| compound | case | theory | remark | result |
|---|---|---|---|---|
| an intermediate of the gas-phase ligand exchange Ni(CH2CHCH2)Cp + AlCl3 → NiCpCl + Al(CH2CHCH2)Cl2 | singlet, with both the old and the new bonds | ωB97X-D3(BJ) | spin-contaminated | Ni-C distance (bond that the reaction breaks) 2.07 Å; Ni-C Mayer bond order (bond that the reaction breaks) 1.04; Al-Cl distance (bond that the reaction breaks) 2.25 Å; Al-Cl Mayer bond order (bond that the reaction breaks) 0.69; Ni-Cl distance (bond that the reaction forms) 2.25 Å; Ni-Cl Mayer bond order (bond that the reaction forms) 0.59 |
| ligand redistribution Ni(CH2CHCH2)2(g) + AlCl3(g) → Ni(CH2CHCH2)Cl(g) + Al(CH2CHCH2)Cl2(g) | - | ωB97X-D3(BJ) | - | Ni-C distance (reacting bond in the first reactant) 1.97 Å; Ni-C Mayer bond order (reacting bond in the first reactant) 1.75; Hirshfeld charge on the Ni in the first reactant 0.10 e; Al-Cl distance (reacting bond in the second reactant) 2.07 Å; Al-Cl Mayer bond order (reacting bond in the second reactant) 1.27; Hirshfeld charge on the Al in the second reactant 0.54 e |
| transition state of the gas-phase ligand exchange Ni(CH2CHCH2)Cp + AlCl3 → NiCpCl + Al(CH2CHCH2)Cl2 | step 1 of 2 along the singlet reaction coordinate | ωB97X-D3(BJ) | spin-contaminated | Ni-C distance (bond that the reaction breaks) 1.98 Å; Ni-C Mayer bond order (bond that the reaction breaks) 1.48; Al-Cl distance (bond that the reaction breaks) 2.16 Å; Al-Cl Mayer bond order (bond that the reaction breaks) 0.95; Ni-Cl distance (bond that the reaction forms) 2.78 Å; Ni-Cl Mayer bond order (bond that the reaction forms) 0.20 |
| product complex of the gas-phase silylation Ni(CH2CHCH2)Cp + SiH4 → Ni(CH2CHCH2)(SiH3) + CpH | S = 0 | ωB97X-D3(BJ) | - | Ni-C distance (bond that the reaction breaks) 1.99 Å; Ni-C Mayer bond order (bond that the reaction breaks) 1.18; H-Si distance (bond that the reaction breaks) 2.75 Å; H-Si Mayer bond order (bond that the reaction breaks) 0.00; Ni-Si distance (bond that the reaction forms) 2.24 Å; Ni-Si Mayer bond order (bond that the reaction forms) 0.71 |
| the gas-phase ligand exchange Ni(CH2CHCH2)Cp + Al(CH3)3 → Ni(CH2CHCH2)(CH3) + Al(CH3)2Cp | - | ωB97X-D3(BJ) | - | Ni-C distance (new bond in the first product) 1.89 Å; Ni-C Mayer bond order (new bond in the first product) 0.93; Hirshfeld charge on the Ni in the first product 0.18 e; Al-C distance (new bond in the second product) 2.26 Å; Al-C Mayer bond order (new bond in the second product) 1.88; Hirshfeld charge on the Al in the second product 0.50 e |
| reactant complex of the gas-phase ligand exchange Ni(CH2CHCH2)Cp + Zn(C2H5)2 → Ni(C2H5)Cp + Zn(CH2CHCH2)(C2H5) | S = 0 | ωB97X-D3(BJ) | - | Ni-C distance (bond that the reaction breaks) 1.96 Å; Ni-C Mayer bond order (bond that the reaction breaks) 2.02; Zn-C distance (bond that the reaction breaks) 1.97 Å; Zn-C Mayer bond order (bond that the reaction breaks) 0.98; Ni-C distance (bond that the reaction forms) 3.73 Å; Ni-C Mayer bond order (bond that the reaction forms) 0.00 |